Computed values

| crystal | symmetry | case | functional | remark | result |
|---|---|---|---|---|---|
| a bilayer of WSiGeN4 (N-Ge-N-W-N-Si-N from the bottom) on MoSi2N4 in AbBcBbA BaAcAaB stacking | - | sites lettered from the bottom, anions in capitals, strained to a common lattice | optB86b-vdW | not checked against measurements | van der Waals gap (distance between facing atomic planes) 2.844 Å; potential step (top vacuum minus bottom vacuum) 612.0 mV; interlayer shear mode frequency in the rigid-layer approximation 21.3 cm^-1; interlayer breathing frequency ωLB in the rigid-layer model 31.1 cm^-1 |
| Si(100)-(2×1) with the dangling bond of every dimer atom saturated by one F | - | N atom (in C2H8NSi; bonded to 2 C and Si) of reacted SiH3(NMe2) (split into C2H8FNSi (with F from the slab, with no bond to the surface) and H (on Si)), adsorbed at an areal density of 0.85/nm² | r2SCAN+rVV10 | other products may be lower | N–C bond length 1.45 Å; N–Si bond length 1.69 Å; vertical offset Δz from the highest non-H atom of the pre-adsorption surface 2.1 Å |
| α-quartz SiO2 | P3221 | Hf on Si's site next to Zr on Si's site, charge -1, spin 1/2, about C1 symmetry, nucleus: O with 2 Si at 1.61 to 1.62 Å, 3.58 Å from the atom with the most spin | DD-PBE0 on HSE06 geometries | a lower, rearranged state exists | Fermi contact hyperfine coupling a_iso of ¹⁷O -13.1 MHz; uniaxial hyperfine constant b of the oxygen-17 nucleus (A∥ = a + 2b) -1.10 MHz; quadrupolar coupling constant χ of oxygen-17 -5.36 MHz; local spin population from Voronoi analysis 0.028 electrons |
| Al(N(CH3)2)2Cl adsorbed on Al-terminated NiAl(100) | - | - | optB88-vdW//rev-vdW-DF2 | the same calculation in rev-vdW-DF2 missed its lab check on binding energies | Gibbs adsorption energy within the harmonic approximation at 200 °C and 10 Pa -2.08 eV; Gibbs adsorption energy within the harmonic approximation at 300 °C and 10 Pa -1.75 eV; Gibbs adsorption energy within the harmonic approximation at 400 °C and 10 Pa -1.43 eV |
| single Al adatom on graphene under 3% of biaxial tension | - | - | r2SCAN+rVV10 | this method missed its lab check on metal adatoms | energy change on adsorbing an isolated atom on the surface (negative if bound) -1.260 eV |
| InGaZnO4 (R3m) with Sn on 4% of the Zn sites (4.9×10²⁰ cm⁻³) | - | crystal with Ga and Zn in separate layers, periodic array of neutral dopants, at the undoped r2SCAN lattice, no spin-orbit coupling | DFT-r2SCAN | the same calculation in HSE06 missed its lab check | Moss–Burstein shift from rigid-band filling of the pure host to the same electron concentration 1.141 eV; rigid-band electron optical effective mass of the undoped host at equal carrier density 0.415 m_e; unscreened free-carrier plasma energy from rigid filling of the undoped host's conduction bands to the same electron concentration 1.81 eV |
| magnesium zinc selenide (MgZnSe2) | P-4m2, No. 115 | As_Zn center, ordered alloy | r2SCAN+rVV10 with HSE06 band edges | - | ZPL for capture of a valence-band hole (initial charge state 0) 1.84 eV; reorganisation energy λ for hole capture by a centre of charge 0 0.90 eV; ⟨ħω⟩ (h⁺ capture, initial q = 0) 16 meV; lower bound to the Huang-Rhys S factor for hole capture at a centre in charge state 0 55.6; crossing-point barrier for nonradiative multiphonon hole capture by the center in charge state 0 0.25 eV; PL FWHM (300 K, hole capture, initial charge 0) 0.52 eV |
| a-GeO2 | - | reaction Ge-O + HBr → Ge-Br + H-O of one molecule with one Ge-O bond, site selected for a low-lying product state, Ge–O distance 1.74 Å, first shell of 4 O for the attacked Ge and 2 Ge for the leaving O, Ge–O–Ge = 136° | r2SCAN+rVV10 | barely checked against measurements; a learned potential made the glass; probably about 0.2 eV too low, to judge by coupled cluster on molecules; the attacked bond doesn't fully break | transition-state energy relative to the gas-phase molecule and pristine glass 0.11 eV; ΔE‡ relative to the molecule's lowest minimum beside the bond 0.55 eV |
| isolated V adatom on the clean, Ti-terminated TiN(111) surface | - | - | transition-state theory on rev-vdW-DF2 | the same calculation in r2SCAN+rVV10 missed its lab check on barriers; the program warned about an electronic state | k_hop per path along the easiest direction (T = 25 °C) 1.1e+10 s⁻¹; k_hop per path along the easiest direction (T = 100 °C) 3.2e+10 s⁻¹; k_hop per path along the easiest direction (T = 250 °C) 1.1e+11 s⁻¹ |
| Al substituting for Zr near the a-ZrO2/a-Al2O3 interface | - | a-ZrO2 side, 0.7 Å from interface 1, site with 7 O nearest neighbors | DFT-r2SCAN | one site in one model; includes a wider rearrangement of the stack; involves a charge at which the stack's own anions bond to each other; not converged with the cell's size; the same calculation in HSE06 missed its lab check | spacing of the (q/q−1) and (q+1/q) charge transition levels, U_eff = ε(q/q−1) − ε(q+1/q), at q = 0 -1.01 eV |
| the reaction Ru(CH2CHCHCH2)(PhEt)* → Ru(cyclo[C(CHCH3)CHCHCHCHCH])(CH2CHCHCH2)* + H* on Ru(0001) precovered with 0.6 PhEt per nm² | - | 1.59 nm² cell, PhEt: ethylbenzene | r2SCAN+rVV10//rev-vdW-DF2 | the same calculation in rev-vdW-DF2 missed its lab check on clean surfaces' barriers; the barrier may be far too high, as the path may not begin at the reactant's lowest pose | transition-state energy relative to that on the clean surface, both referenced to the gas phase 0.42 eV |
| SiO2 film on the GaN(1-100) substrate | - | Ga atom (bonded to 3 N at 1.97 to 2.07 Å and 1 Ga at 2.65 Å; 1.9 Å from the defect's centre; 4.5 Å into the GaN from the interface) (the lower in binding energy of 2 such) at an N vacancy (charge -1; 3.4 Å into the GaN from the interface) in a stack | HSE06 ΔSCF | atoms' shifts narrowly missed their lab check; one small model of the interface | defect-induced shift in the Ga 2p binding energy of the same atom -0.97 eV |
| SiOₓ (amorphous, x = 1.75, cell formula Si40O70) | - | reaction Si-O + HCl → Si-Cl + H-O of one molecule with one Si-O bond, scission of a representative 1.62 Å bond, with 4 O around the attacked silicon and 2 Si subtending 127° at the leaving oxygen | PBE0-D3(BJ) on r2SCAN+rVV10 geometries | barely checked against measurements; the glass is a bond-switching model; probably about 0.2 eV too low, to judge by coupled cluster on molecules | transition-state energy relative to the gas-phase molecule and pristine glass 1.66 eV; ΔE‡ relative to the molecule's lowest minimum beside the bond 1.88 eV |
| amorphous Si3N4 surface terminated with 4.3 NH2 and 4.3 NH groups per nm² | - | band of the rock of CH3 bonded to N (the 2nd highest in wavenumber of 4 such; one mode per cell) at the reacting site after the step N-H* + Hf(NMe2)4 → N-Hf(NMe2)3* + HNMe2, lateral cell size 1.2 nm² | r2SCAN+rVV10 | one small patch, and a learned potential made the glass; the product may have lower forms | contrib. of named motion to band 79 % |
| a-Al2O3 functionalized with OH at 7.2 groups/nm² | - | N atom (bonded to 2 C and W; accepting an H bond from O) of intact adsorbed W(NtBu)2(NMe2)2, adsorbed at an areal density of 0.45/nm² | HSE06 ΔSCF on r2SCAN+rVV10 geometries | its lab check passed, but had no case like this; one small patch, and a learned potential made the glass; the surface is metastable, as it has a lower form; at best metastable, as a reacted form is lower | N 1s core ionization energy (relative to the vacuum level of the surface with no adsorbate, calibrated using one experimental peak) 402.86 eV |
| Si-O bond rupture in the Si(CF3)(OH)2-OSiH3 model cluster by H3PO4-assisted water attack in aqueous solution, representing a low-k film or a silane monolayer | - | 3 additional explicit water molecules, 1 M etchant, associative mechanism | ωB97M-V/C-PCM//B3LYP-D4 | this method missed its lab check | ΔG(separated reactants → reactant complex) at 25 °C 16.9 kJ mol⁻¹; first transition-state free energy referenced to the reactants at infinite separation (silicon–oxygen bond formation, 25 °C) 50.6 kJ mol⁻¹; Gibbs free energy at 25 °C of adduct intermediate Int1 referenced to the infinitely separated reactants 50.7 kJ mol⁻¹; ΔG(separated reactants → TS2) at 25 °C with 2 H transfers in TS2 77.0 kJ mol⁻¹; ΔG of the second intermediate vs. separated reactants (adduct, 25 °C) 49.5 kJ mol⁻¹; ΔG(TS3, H transfer) vs. separated reactants at 25 °C 66.9 kJ mol⁻¹ |